Relaxed structures from a DFT study of these cases:
- an N vacancy with added H near the interface of Al2SiO5 on GaN(0001)
- an N vacancy near the interface of Al2SiO5 on GaN(0001)

They can include metastable forms and reference structures, such as a clean host or a free molecule. Learned potentials proposed many of the starting structures, and made any amorphous part.

A periodic cell (Al30Ga75H5N74O76Si15, charge -2), relaxed in r2SCAN:
275
Lattice="11.4785 0 0 -0.4415 11.47 0 0.5053 -0.5656 23.5528" pbc="T T T"
N 3.576 0.926 0.007
N 0.452 1.667 0.039
N 10.268 7.852 0.049
N 7.223 8.605 0.039
N 0.983 10.141 0.018
N 2.681 3.97 0.066
N 8.056 5.557 0.066
N 9.363 10.875 0.063
Ga 8.449 0.733 0.51
Ga 5.37 1.501 0.495
Ga 7.555 3.737 0.548
Ga 3.624 7.538 0.539
Ga 10.669 3.011 0.634
Ga 4.492 4.524 0.577
Ga 1.399 5.301 0.618
Ga 9.859 6.007 0.603
Ga 6.678 6.828 0.629
Ga 0.572 8.335 0.647
Ga 5.834 9.833 0.571
Ga 2.805 10.558 0.584
Ga 2.23 2.195 0.671
Ga 8.92 9.085 0.723
Ga -0.349 11.381 0.702
N 8.447 0.693 2.475
N 5.376 1.45 2.46
N 7.575 3.743 2.504
N 4.494 4.505 2.531
N 3.597 7.564 2.518
N 5.826 9.886 2.521
N 2.736 10.618 2.532
N 2.269 2.196 2.584
N 10.661 2.987 2.567
N 1.402 5.301 2.555
N 9.803 6.041 2.552
N 6.7 6.816 2.575
N 0.539 8.334 2.57
N 8.922 9.103 2.629
N -0.374 11.376 2.607
Ga 6.688 0.193 3.18
Ga 3.622 0.927 3.185
Ga 0.498 1.702 3.224
Ga 8.887 2.472 3.181
Ga 5.809 3.23 3.167
Ga 2.731 4.006 3.175
Ga 11.121 4.769 3.209
Ga 8.023 5.528 3.185
Ga 4.924 6.292 3.181
Ga 1.864 7.064 3.227
Ga 10.249 7.818 3.229
Ga 7.131 8.599 3.218
Ga 4.057 9.344 3.182
Ga 0.979 10.119 3.228
Ga 9.325 10.902 3.23
N 6.68 0.189 5.128
N 3.598 0.935 5.117
N 0.493 1.694 5.141
N 8.893 2.463 5.124
N 5.804 3.23 5.109
N 2.724 4.007 5.106
N 11.118 4.758 5.141
N 8.019 5.527 5.13
N 4.922 6.298 5.126
N 4.047 9.356 5.127
N 1.847 7.063 5.156
N 10.232 7.828 5.161
N 7.123 8.603 5.159
N 0.951 10.123 5.157
N 9.322 10.895 5.162
Ga 11.539 -0.08 5.822
Ga 8.438 0.693 5.815
Ga 5.341 1.459 5.807
Ga 2.268 2.223 5.759
Ga 10.664 2.971 5.793
Ga 7.566 3.736 5.777
Ga 4.483 4.51 5.777
Ga 1.411 5.269 5.791
Ga 9.792 6.032 5.779
Ga 6.683 6.806 5.78
Ga 3.615 7.578 5.805
Ga 0.528 8.338 5.813
Ga 8.894 9.103 5.806
Ga 5.793 9.879 5.815
Ga 2.721 10.629 5.818
N 5.306 1.471 7.733
N 2.22 2.254 7.652
N 10.664 2.969 7.727
N 7.574 3.736 7.713
N 4.481 4.515 7.709
N 1.41 5.273 7.72
N 9.802 6.026 7.709
N 6.682 6.809 7.72
N 3.615 7.573 7.74
N 0.526 8.327 7.74
N 8.893 9.095 7.75
N 2.692 10.612 7.743
N 11.516 -0.088 7.759
N 8.433 0.689 7.758
N 5.781 9.886 7.763
Ga 8.023 5.532 8.319
Ga 6.63 0.234 8.399
Ga 0.527 1.697 8.418
Ga 8.912 2.476 8.382
Ga 5.789 3.24 8.392
Ga 2.724 3.975 8.392
Ga 11.135 4.745 8.353
Ga 4.914 6.281 8.401
Ga 1.858 7.044 8.383
Ga 10.24 7.815 8.358
Ga 7.111 8.597 8.382
Ga 0.933 10.121 8.435
Ga 9.312 10.879 8.433
Ga 3.48 0.971 8.517
Ga 4.002 9.357 8.451
N 8.071 5.572 10.241
N 6.617 0.285 10.337
N 8.963 2.494 10.335
N 5.88 3.332 10.314
N 2.764 3.942 10.324
N 11.167 4.728 10.302
N 4.926 6.276 10.345
N 1.869 7.005 10.312
N 10.253 7.777 10.287
N 7.099 8.597 10.327
N 0.556 1.651 10.353
N 4.001 9.335 10.409
N 0.819 10.055 10.373
N 9.252 10.862 10.407
Ga 2.756 1.839 10.819
Ga 9.837 6.01 10.844
Ga 7.627 3.808 10.856
Ga 1.47 5.204 10.934
Ga 6.693 6.784 10.893
Ga 0.54 8.266 10.905
Ga 5.782 9.933 10.888
Ga 11.486 -0.077 10.993
Ga 8.397 0.739 10.957
Ga 10.768 2.949 10.954
Ga 4.483 4.491 11.004
Ga 8.891 9.018 10.993
Ga 5.256 1.585 11.093
Ga 3.605 7.524 11.085
Ga 2.634 10.731 11.115
H 9.023 8.64 12.477
O 2.266 2.16 12.719
O 7.702 3.864 12.713
O 9.844 5.71 12.713
O 6.858 6.42 12.691
O 0.96 8.184 12.73
O 5.878 10.233 12.698
O 8.426 1.079 12.847
O 1.202 5.428 12.849
O 3.592 6.969 12.844
O 11.151 0.337 12.896
O 11.09 3.133 12.893
O 4.214 4.157 12.888
O 5.67 1.884 12.982
H 4.459 9.835 13.091
Al 0.7 1.775 13.437
O 3.53 9.662 13.399
Al 3.934 2.163 13.475
Al 7.282 2.317 13.473
Al 11.168 4.806 13.467
Al 8.244 5.463 13.489
Al 2.175 6.623 13.753
Al 9.597 0.178 13.859
O 8.162 10.105 13.987
Si 0.576 8.806 14.164
Si 6.499 10.063 14.163
Al 6.369 7.008 14.305
O 3.615 0.713 14.438
Si 4.287 4.716 14.415
O 10.523 8.878 14.507
O 1.366 10.18 14.492
Si 2.944 10.629 14.532
O 8.16 7.029 14.625
O 6.032 8.625 14.717
Al 8.852 8.631 14.826
O 8.75 4.522 14.901
O 5.557 5.566 14.866
O 0.866 1.731 15.134
O 4.074 3.186 15.088
O 2.964 5.481 15.092
O 1.187 7.521 15.054
O 6.503 -0.312 15.23
O 7.37 2.349 15.166
O 11.209 5.25 15.265
O 9.823 0.687 15.476
Si 9.782 4.775 16.03
O 3.572 10.298 16.053
Al 0.12 6.777 16.401
O 8.595 9.235 16.4
Al 1.088 0.868 16.541
Si 6.747 2.44 16.587
Al 5.626 -0.35 16.715
Al 3.689 2.445 16.719
O 5.354 1.55 16.819
O 10.106 3.378 16.863
Al 2.776 5.072 16.931
O 0.807 10.644 16.948
Al 9.502 1.367 16.975
O 1.754 3.56 17
O 9.726 6.128 16.973
O 6.654 3.897 17.222
O 2.726 1.051 17.272
O 1.476 6.221 17.41
O 11.194 8.19 17.363
Al 2.67 10.725 17.538
O 7.802 1.591 17.575
Al 11.707 3.265 17.724
O 4.039 3.931 17.702
O 3.899 6.657 17.689
O 6.715 6.801 17.732
Si 8.148 9.706 17.821
O 6.529 10.138 17.791
O 11.32 1.411 17.882
Si 0.405 9.451 17.986
O 9.376 -0.286 18.218
Al 8.44 6.747 18.212
O 2.033 9.098 18.265
O 4.233 10.924 18.347
Al 2.417 7.354 18.447
Si 5.323 6.927 18.52
Al 5.583 4.105 18.574
O 8.46 8.452 18.812
Al 10.748 0.163 19.237
O 11.306 4.12 19.189
O 11.219 10.192 19.224
O 8.809 5.322 19.271
O 4.974 8.331 19.286
Al 5.463 10.09 19.261
Al 7.539 1.733 19.405
O 9.158 2.559 19.473
O 5.383 5.601 19.538
O 6.191 2.823 19.624
Si 9.743 4.106 19.674
O 7.118 0.079 19.992
O 2.058 6.966 20.045
O 10.671 0.909 20.893
O 5.359 10.03 21.11
O 1.738 -0.366 21.277
O 7.65 1.989 21.344
O 1.406 2.568 21.283
O 10.098 3.834 21.303
O 2.317 4.729 21.287
O 9.379 7.301 21.286
O 6.35 7.495 21.336
O 2.926 9.059 21.343
O 4.595 2.616 21.395
O 0.227 8.648 21.436
O 8.045 9.845 21.352
Al 9.423 2.154 21.533
Si 6.224 2.94 21.513
Al 0.447 4.239 21.549
O 6.685 4.482 21.485
Al 5.659 5.878 21.501
O 0.268 6.029 21.453
Si 2.413 6.356 21.486
O 4.044 6.685 21.484
Al 4.601 8.441 21.527
Si 6.768 10.8 21.504
Al 0.819 0.993 21.743
Al 7.923 8.13 21.701
Al 3.036 3.208 21.779
Si 10.864 7.32 21.849
Si 1.513 9.597 21.8
H 4.037 0.358 22.54
H 8.52 5.003 22.6
H 9.858 10.233 22.597
N 7.176 -0.335 23.26
N 2.302 6.528 23.35
N 9.451 1.936 23.42
N 6.296 2.697 23.404
N 11.679 4.174 23.49
N 5.46 5.721 23.512
N 4.618 8.738 23.484

A periodic cell (Al30Ga75H5N74O76Si15, charge -2), relaxed in r2SCAN:
275
Lattice="11.4785 0 0 -0.4415 11.47 0 0.5053 -0.5656 23.5528" pbc="T T T"
N 3.577 0.933 0.014
N 0.456 1.672 0.048
N 7.227 8.613 0.032
N 0.985 10.144 0.028
N 2.686 3.976 0.074
N 8.064 5.563 0.069
N 10.272 7.856 0.058
N 9.367 10.879 0.063
Ga 8.45 0.737 0.502
Ga 5.373 1.506 0.496
Ga 7.562 3.742 0.549
Ga 3.628 7.544 0.543
Ga 10.674 3.014 0.644
Ga 4.498 4.53 0.58
Ga 1.406 5.308 0.63
Ga 9.865 6.013 0.616
Ga 6.684 6.836 0.628
Ga 5.837 9.838 0.565
Ga 2.808 10.563 0.589
Ga 2.233 2.202 0.681
Ga 0.576 8.34 0.657
Ga 8.922 9.091 0.724
Ga -0.346 11.386 0.709
N 8.457 0.698 2.472
N 5.384 1.457 2.462
N 7.585 3.75 2.506
N 4.5 4.513 2.534
N 3.602 7.569 2.525
N 5.833 9.889 2.518
N 2.742 10.623 2.538
N 2.275 2.203 2.594
N 10.671 2.992 2.577
N 1.41 5.309 2.566
N 9.812 6.047 2.563
N 6.707 6.822 2.576
N 0.547 8.339 2.58
N 8.93 9.109 2.633
N -0.365 11.382 2.614
Ga 6.7 0.197 3.174
Ga 3.629 0.933 3.189
Ga 0.506 1.706 3.237
Ga 8.896 2.477 3.184
Ga 5.818 3.241 3.165
Ga 2.739 4.013 3.184
Ga 11.13 4.773 3.222
Ga 8.03 5.535 3.189
Ga 4.931 6.298 3.187
Ga 1.87 7.071 3.241
Ga 10.258 7.825 3.239
Ga 7.139 8.605 3.219
Ga 4.066 9.35 3.183
Ga 0.986 10.124 3.237
Ga 9.335 10.907 3.236
N 6.7 0.192 5.12
N 3.61 0.942 5.123
N 8.906 2.47 5.128
N 5.816 3.246 5.106
N 2.733 4.016 5.114
N 8.03 5.535 5.134
N 4.929 6.303 5.134
N 4.057 9.361 5.129
N 0.504 1.695 5.156
N 11.131 4.762 5.155
N 1.854 7.071 5.172
N 10.246 7.836 5.173
N 7.135 8.609 5.161
N 0.962 10.128 5.165
N 9.343 10.901 5.171
Ga 11.559 -0.078 5.85
Ga 8.456 0.698 5.815
Ga 5.365 1.469 5.78
Ga 2.277 2.235 5.767
Ga 10.677 2.974 5.808
Ga 7.579 3.743 5.777
Ga 4.488 4.516 5.792
Ga 1.424 5.275 5.812
Ga 9.804 6.039 5.783
Ga 6.691 6.813 5.784
Ga 3.625 7.585 5.814
Ga 0.539 8.35 5.836
Ga 8.905 9.111 5.813
Ga 5.803 9.886 5.814
Ga 2.731 10.631 5.819
N 5.349 1.486 7.696
N 2.238 2.264 7.66
N 10.687 2.968 7.745
N 7.59 3.742 7.714
N 4.482 4.518 7.728
N 1.423 5.279 7.743
N 9.813 6.036 7.712
N 6.688 6.816 7.723
N 3.624 7.586 7.748
N 2.709 10.619 7.744
N 11.549 -0.092 7.795
N 8.46 0.693 7.755
N 0.54 8.348 7.768
N 8.903 9.104 7.756
N 5.791 9.896 7.762
Ga 8.032 5.542 8.315
Ga 6.656 0.241 8.385
Ga 3.545 0.987 8.428
Ga 8.927 2.478 8.386
Ga 5.804 3.25 8.385
Ga 11.143 4.753 8.359
Ga 4.918 6.29 8.406
Ga 1.869 7.057 8.398
Ga 10.248 7.824 8.365
Ga 7.119 8.608 8.386
Ga 9.332 10.885 8.446
Ga 0.56 1.698 8.454
Ga 2.727 3.97 8.456
Ga 4.015 9.37 8.46
Ga 0.974 10.13 8.501
N 8.069 5.578 10.235
N 6.642 0.301 10.308
N 8.967 2.495 10.338
N 5.889 3.355 10.312
N 11.161 4.74 10.309
N 4.933 6.29 10.35
N 1.873 7.044 10.329
N 10.237 7.778 10.292
N 7.096 8.61 10.326
N 0.572 1.633 10.389
N 2.752 3.996 10.383
N 4.012 9.324 10.411
N 9.27 10.862 10.42
N 0.85 10.027 10.47
Ga 3.006 1.3 10.726
Ga 9.823 6.014 10.848
Ga 10.776 2.948 10.94
Ga 7.641 3.82 10.858
Ga 1.458 5.258 10.921
Ga 6.697 6.799 10.882
Ga 0.507 8.242 10.942
Ga 5.773 9.947 10.918
Ga 11.502 -0.083 11.023
Ga 8.412 0.731 10.973
Ga 4.477 4.506 10.995
Ga 8.879 9.027 11.005
Ga 5.361 1.619 11.082
Ga 3.623 7.524 11.116
Ga 2.675 10.489 11.35
H 2.148 3.1 12.167
H 9.034 8.669 12.489
O 6.032 10.408 12.628
O 7.711 3.881 12.714
O 9.823 5.748 12.722
O 6.839 6.42 12.675
O 0.916 8.12 12.774
O 11.147 0.34 12.933
O 8.47 1.101 12.86
O 2.197 2.415 12.863
O 11.045 3.159 12.898
O 4.232 4.145 12.899
O 1.193 5.414 12.86
O 3.585 6.971 12.877
O 5.716 1.901 12.969
O 3.326 9.851 13.04
Al 0.591 1.807 13.496
Al 4.005 2.208 13.471
Al 7.327 2.332 13.482
Al 11.137 4.836 13.473
Al 8.22 5.489 13.5
Al 2.15 6.631 13.764
Al 9.577 0.146 13.89
O 8.157 10.086 14.037
Si 6.463 10.09 14.104
Si 0.545 8.785 14.198
O 3.471 0.754 14.292
Al 6.314 7.035 14.265
Si 2.882 10.643 14.342
Si 4.283 4.724 14.427
O 1.286 10.191 14.486
O 8.093 7.037 14.636
O 5.941 8.655 14.616
O 10.496 8.797 14.559
O 8.753 4.531 14.89
O 5.545 5.585 14.864
Al 8.816 8.618 14.866
O 4.1 3.186 15.098
O 2.951 5.467 15.099
O 1.197 7.526 15.1
O 6.517 -0.293 15.206
O 0.804 1.764 15.172
O 7.377 2.354 15.176
O 11.204 5.25 15.274
O 9.828 0.658 15.504
O 3.551 10.31 15.87
Si 9.773 4.768 16.033
Al 0.109 6.767 16.424
Al 1.043 0.818 16.524
O 8.601 9.19 16.453
Si 6.727 2.428 16.588
Al 5.603 -0.36 16.65
Al 3.64 2.447 16.724
O 5.329 1.54 16.801
O 10.102 3.361 16.845
Al 2.783 5.066 16.941
O 0.763 10.595 16.919
Al 9.488 1.36 16.991
O 1.787 3.528 16.991
O 9.708 6.118 16.974
O 2.705 1 17.195
O 6.642 3.887 17.223
O 1.468 6.19 17.423
O 11.176 8.148 17.431
Al 2.65 10.666 17.39
O 7.786 1.583 17.578
Al 0.239 3.241 17.688
O 4.035 3.92 17.718
O 3.893 6.637 17.685
O 6.71 6.793 17.739
O 6.526 10.13 17.789
O 11.316 1.393 17.882
Si 8.137 9.693 17.857
Si 0.399 9.428 17.999
O 9.369 -0.297 18.249
Al 8.435 6.745 18.224
O 2.038 9.073 18.209
O 4.201 10.851 18.233
Al 2.41 7.336 18.443
Si 5.316 6.916 18.521
Al 5.58 4.1 18.579
O 8.436 8.441 18.86
O 11.31 4.111 19.142
Al 10.754 0.155 19.247
Al 5.426 10.081 19.226
O 11.243 10.195 19.236
O 8.816 5.316 19.276
O 4.954 8.319 19.279
Al 7.538 1.735 19.406
O 9.163 2.553 19.465
O 5.376 5.596 19.544
O 6.194 2.828 19.633
Si 9.76 4.099 19.657
O 7.08 0.093 19.983
O 2.057 6.97 20.046
O 10.679 0.908 20.899
O 5.339 10.03 21.086
O 1.744 -0.362 21.293
O 7.659 1.993 21.344
O 1.412 2.573 21.296
O 10.125 3.828 21.286
O 2.319 4.734 21.297
O 9.382 7.303 21.296
O 6.347 7.501 21.335
O 2.919 9.051 21.349
O 8.03 9.858 21.34
O 4.6 2.621 21.402
O 0.225 8.653 21.446
Al 9.433 2.155 21.531
Si 6.231 2.945 21.515
O 6.69 4.488 21.491
Al 5.66 5.882 21.505
O 0.274 6.032 21.462
Si 2.411 6.363 21.49
O 4.043 6.686 21.489
Al 4.598 8.441 21.525
Si 6.745 10.805 21.486
Al 0.456 4.242 21.573
Al 7.923 8.141 21.686
Al 0.824 0.998 21.752
Al 3.042 3.214 21.787
Si 1.512 9.599 21.81
Si 10.865 7.322 21.858
H 4.034 0.365 22.547
H 8.531 5.013 22.602
H 9.869 10.236 22.598
N 7.169 -0.332 23.25
N 9.457 1.943 23.421
N 6.302 2.703 23.407
N 2.305 6.533 23.358
N 11.683 4.179 23.504
N 5.464 5.728 23.516
N 4.619 8.744 23.483

A periodic cell (Al30Ga75H5N74O76Si15, charge -2), relaxed in r2SCAN:
275
Lattice="11.4785 0 0 -0.4415 11.47 0 0.5053 -0.5656 23.5528" pbc="T T T"
N 3.57 0.936 0.019
N 0.448 1.675 0.049
N 7.218 8.615 0.036
N 0.978 10.149 0.031
N 2.679 3.978 0.077
N 8.055 5.566 0.072
N 10.265 7.86 0.061
N 9.359 10.883 0.067
Ga 8.441 0.74 0.505
Ga 5.365 1.509 0.5
Ga 7.553 3.744 0.549
Ga 3.621 7.547 0.545
Ga 10.666 3.017 0.643
Ga 4.491 4.532 0.584
Ga 1.4 5.311 0.63
Ga 9.856 6.017 0.614
Ga 6.675 6.838 0.629
Ga 5.829 9.842 0.57
Ga 2.802 10.567 0.593
Ga 2.225 2.205 0.684
Ga 0.569 8.345 0.659
Ga 8.914 9.094 0.725
Ga -0.353 11.39 0.712
N 8.445 0.702 2.477
N 5.373 1.46 2.469
N 7.573 3.754 2.508
N 4.492 4.517 2.542
N 3.595 7.577 2.529
N 5.823 9.897 2.526
N 2.735 10.631 2.544
N 2.267 2.208 2.599
N 10.662 2.996 2.577
N 1.403 5.314 2.569
N 9.801 6.053 2.563
N 6.698 6.827 2.579
N 0.539 8.347 2.583
N 8.92 9.114 2.634
N -0.373 11.387 2.619
Ga 6.688 0.204 3.185
Ga 3.62 0.938 3.2
Ga 0.497 1.712 3.24
Ga 8.885 2.482 3.183
Ga 5.808 3.241 3.172
Ga 2.729 4.017 3.189
Ga 11.119 4.78 3.216
Ga 8.02 5.539 3.189
Ga 4.922 6.305 3.187
Ga 1.862 7.079 3.238
Ga 10.249 7.831 3.237
Ga 7.13 8.611 3.221
Ga 4.056 9.358 3.193
Ga 0.981 10.132 3.243
Ga 9.325 10.912 3.236
N 6.683 0.203 5.135
N 3.597 0.949 5.137
N 8.893 2.477 5.126
N 5.803 3.244 5.117
N 2.72 4.021 5.125
N 11.118 4.772 5.149
N 8.018 5.54 5.135
N 4.92 6.312 5.135
N 4.045 9.374 5.142
N 0.495 1.704 5.162
N 1.845 7.084 5.17
N 10.236 7.844 5.172
N 7.124 8.617 5.163
N 0.96 10.138 5.174
N 9.332 10.907 5.17
Ga 11.547 -0.073 5.849
Ga 8.447 0.706 5.817
Ga 5.344 1.472 5.815
Ga 2.266 2.235 5.781
Ga 10.662 2.985 5.801
Ga 7.567 3.747 5.78
Ga 4.484 4.524 5.783
Ga 1.406 5.291 5.795
Ga 9.792 6.048 5.781
Ga 6.683 6.821 5.783
Ga 3.616 7.595 5.815
Ga 0.528 8.361 5.835
Ga 8.895 9.118 5.813
Ga 5.795 9.893 5.822
Ga 2.723 10.646 5.85
N 5.312 1.486 7.742
N 2.218 2.275 7.685
N 10.664 2.988 7.732
N 7.57 3.747 7.717
N 4.477 4.529 7.724
N 1.405 5.304 7.728
N 9.801 6.045 7.71
N 6.681 6.823 7.723
N 11.539 -0.09 7.788
N 8.452 0.701 7.754
N 3.617 7.594 7.752
N 0.529 8.359 7.766
N 8.894 9.109 7.755
N 5.786 9.901 7.769
N 2.706 10.643 7.784
Ga 8.023 5.544 8.314
Ga 6.651 0.247 8.394
Ga 8.912 2.486 8.391
Ga 5.79 3.25 8.399
Ga 2.711 4.006 8.363
Ga 11.128 4.762 8.355
Ga 4.917 6.3 8.4
Ga 1.857 7.079 8.393
Ga 10.239 7.832 8.366
Ga 7.115 8.614 8.389
Ga 9.325 10.89 8.448
Ga 3.489 1.016 8.536
Ga 0.517 1.707 8.453
Ga 4.014 9.378 8.472
Ga 0.965 10.14 8.51
N 8.061 5.574 10.233
N 6.685 0.282 10.311
N 0.461 1.644 10.345
N 8.938 2.508 10.339
N 5.872 3.335 10.328
N 2.748 4.155 10.319
N 11.154 4.749 10.304
N 4.937 6.269 10.344
N 1.87 7.07 10.325
N 10.233 7.776 10.294
N 7.102 8.601 10.329
N 4.055 9.274 10.421
N 9.273 10.846 10.418
N 0.862 10.034 10.467
H 2.427 3.27 10.716
Ga 7.625 3.82 10.866
Ga 9.811 6.015 10.851
Ga 6.701 6.799 10.883
Ga 0.494 8.267 10.943
Ga 5.801 9.942 10.934
Ga 11.506 -0.078 11.006
Ga 8.441 0.73 10.983
Ga 3.099 1.143 10.954
Ga 10.744 2.956 10.952
Ga 4.527 4.516 11.038
Ga 1.391 5.343 10.962
Ga 8.88 9.024 11.012
Ga 5.419 1.566 11.126
Ga 3.635 7.496 11.114
Ga 2.743 10.368 11.41
H 9.015 8.646 12.495
O 2.344 2.122 12.571
O 6.046 10.444 12.638
O 7.73 3.885 12.718
O 9.841 5.726 12.72
O 6.847 6.41 12.672
O 0.921 8.149 12.771
O 11.198 0.327 12.9
O 8.518 1.117 12.872
O 11.125 3.144 12.874
O 4.203 4.148 12.876
O 1.186 5.442 12.867
O 3.584 6.931 12.863
O 5.743 1.948 12.997
O 3.365 9.733 13.109
Al 0.768 1.784 13.349
Al 3.981 2.158 13.451
Al 7.361 2.338 13.501
Al 11.152 4.805 13.483
Al 8.239 5.488 13.501
Al 2.155 6.642 13.779
Al 9.655 0.167 13.886
O 8.19 10.12 14.039
Si 6.496 10.108 14.108
Si 0.557 8.812 14.199
O 3.636 0.687 14.347
Al 6.329 7.027 14.265
Si 4.267 4.717 14.406
Si 2.939 10.594 14.376
O 1.317 10.211 14.489
O 8.115 7.037 14.625
O 5.985 8.657 14.59
O 10.507 8.836 14.558
O 5.536 5.575 14.843
O 8.764 4.526 14.891
Al 8.825 8.63 14.856
O 0.946 1.766 15.048
O 4.062 3.178 15.063
O 2.946 5.471 15.094
O 1.196 7.541 15.098
O 6.541 -0.306 15.233
O 7.45 2.32 15.198
O 11.21 5.251 15.276
O 9.961 0.647 15.516
O 3.569 10.246 15.916
Si 9.782 4.766 16.036
Al 1.018 0.812 16.425
Al 0.108 6.773 16.422
O 8.578 9.18 16.448
Si 6.742 2.412 16.588
Al 5.597 -0.372 16.659
Al 3.636 2.432 16.689
O 5.337 1.538 16.786
O 10.108 3.361 16.848
Al 2.772 5.061 16.935
O 0.746 10.601 16.909
Al 9.497 1.354 16.978
O 1.767 3.536 16.987
O 9.709 6.117 16.974
O 2.685 0.997 17.155
O 6.645 3.875 17.212
O 1.466 6.198 17.418
O 11.167 8.153 17.425
Al 2.638 10.679 17.399
O 7.798 1.573 17.586
Al 0.239 3.234 17.708
O 4.033 3.91 17.689
O 3.89 6.638 17.682
O 6.704 6.791 17.74
O 6.517 10.125 17.802
O 11.319 1.394 17.859
Si 8.13 9.689 17.857
Si 0.389 9.436 17.99
O 9.372 -0.305 18.238
Al 8.432 6.746 18.221
O 2.026 9.081 18.211
O 4.191 10.873 18.253
Al 2.408 7.345 18.438
Si 5.309 6.914 18.522
Al 5.572 4.093 18.563
O 8.435 8.439 18.86
Al 10.759 0.161 19.23
O 11.307 4.109 19.159
Al 5.413 10.084 19.232
O 11.242 10.197 19.236
O 8.813 5.32 19.276
O 4.944 8.318 19.283
Al 7.535 1.735 19.41
O 9.158 2.558 19.476
O 5.366 5.588 19.538
O 6.19 2.829 19.628
Si 9.754 4.104 19.665
O 7.079 0.094 19.991
O 2.054 6.971 20.041
O 10.677 0.913 20.89
O 5.333 10.03 21.091
O 1.743 -0.358 21.296
O 7.651 1.998 21.348
O 1.407 2.576 21.298
O 10.116 3.836 21.296
O 2.313 4.736 21.299
O 9.376 7.301 21.301
O 6.34 7.498 21.336
O 8.024 9.856 21.347
O 4.594 2.624 21.402
O 0.216 8.659 21.45
O 2.911 9.049 21.353
Al 9.427 2.158 21.527
Si 6.225 2.948 21.513
O 6.684 4.49 21.493
Al 5.65 5.88 21.502
O 0.276 6.04 21.466
Si 2.4 6.366 21.488
O 4.035 6.685 21.491
Al 4.591 8.441 21.526
Si 6.74 10.804 21.491
Al 0.451 4.245 21.571
Al 7.915 8.139 21.689
Al 0.818 1 21.75
Al 3.036 3.217 21.789
Si 1.506 9.603 21.812
Si 10.86 7.327 21.861
H 4.027 0.369 22.551
H 8.522 5.015 22.605
H 9.861 10.241 22.601
N 7.161 -0.33 23.255
N 9.45 1.944 23.42
N 6.294 2.705 23.41
N 2.298 6.537 23.361
N 11.677 4.183 23.505
N 5.456 5.729 23.519
N 4.612 8.747 23.487
